Simulation summary

Task: estimate the BEEF-vdW result for BaMg2Sn2 [P4/nmm].
Answer: density of states within about 0.4 eV of the Fermi energy 0.276 states/eV per atom

Q: What does MS-PBEl give for the (11-20) facet of rhombohedral Al4 Pt2 Ru1 [R-3m] (10.5 Å film) (remark: doubtful: it includes the strain energy of another functional's geometry)?
A: The specific surface energy is 1.88 J m-2.

Q: What does SOGGA11-X give for an In_Ge center (site 1 of 2) in monoclinic Al2 Ge2 O7 [P21/m] (1 in 8)?
A: The calculated widest band gap in the vicinity of the Fermi level is 4.957 eV, the calculated energy separation between the highest filled and lowest empty states is 4.957 eV, the net magnetic moment of the simulation cell (spin only) is 1 μB and the largest on-site spin moment is 0.434 μB.

Task: estimate the r²SCAN result for tetragonal Hf1 Mg3 Pd4 [P4/mmm].
Answer: formation energy per atom -0.72 eV atom⁻¹

Q: What does PBEsol give for the (0 1 0) facet of orthorhombic As1 Ga3 N1 Sb1 [Imm2] (5.9 Å film)?
A: The specific surface energy is 0.53 J m-2.

Task: estimate the HSE06 result for a neutral Hf-on-Zr antisite (site 3 of 3) in HfZr3NbN5 [I4mm] (50-atom cell) (remark: doubtful: the cells may differ in a second way, such as a distortion that only some of them made, so their differences needn't come from the stated change).
Answer: density of states within about 0.4 eV of the Fermi energy 0.247 states/eV per atom

Q: What does r²SCAN give for a neutral Pd-on-Ag antisite (13-fold site) in Pd2Ag7 [P-62m] (27-atom cell, Ag-rich)?
A: The formation energy E_f is -0.02 eV.

Q: What does HSE06 give for the (0 1 0) facet of monoclinic Ge1 Se2 Te3 Y6 [C2/m] (18.6 Å film)?
A: The calculated band gap Eg is 0.00 eV.

Task: estimate the HSE06 result for a S_P center in rhombohedral Ag2 Li2 P2 Sr1 [R-3m] (1 in 8) (remark: doubtful: it includes the strain energy of another functional's geometry).
Answer: energy of substitution -0.31 eV

Task: estimate the HSE06 result for cubic Ca1 Ge1 Pt1 [P213].
Answer: density of states within about 0.4 eV of the Fermi energy 0.220 states/eV per atom, GH 10.80 GPa, Hill Young's modulus EH 30.98 GPa, elastic stiffness constant C11 81.77 GPa, elastic stiffness constant C12 77.22 GPa and elastic stiffness constant C44 26.09 GPa

Q: What does HSE03+SOC give for a thin (11-20)-oriented layer of Co2 Ni1 Si3 (about 8 Å thick ({110} on the underlying cubic axes), with Mn for the outermost Co)?
A: The WF is 4.77 eV.

Task: estimate the PBEsol result for orthorhombic Ni1 Rh4 Sb3 Sr2 [C222].
Answer: density of states within about 0.4 eV of the Fermi energy 0.782 states/eV per atom, spin polarization around the Fermi energy -7.59 % and largest on-site spin moment 0.418 μB